At the HSE06 on r²SCAN geometries level, an O atom (bonded to 2 Ga and 2 Zn at 1.85 to 2.42 Å) in non-crystalline In–Ga–Zn oxide with [In]:[Ga]:[Zn] = 1:3:2 (non-defective cell, melt-quench realization 3) (remark: such values missed their lab check; a learned potential made the glass) shows a ¹⁷O quadrupolar coupling constant C_Q of 4.72 MHz. According to one-shot HSE06 on r²SCAN+rVV10 orbitals and geometries, a free-standing (100) film of 6 cation layers cut from polar orthorhombic (Pca21) Hf0.5Zr0.5O2 (polar axis c, Hf and Zr in alternate planes, 1×2 cell, bare, doped with 2 Y for Hf and 1 O vacancy per 51 Å² cell, dopants in the outermost cation layer at the face with the lower vacuum level before doping) (remark: not checked against measurements; the doped film is only metastable) has a ΔE_sol (host + bixbyite Y2O3 → doped host + monoclinic HfO2) of 0.209 eV per Y.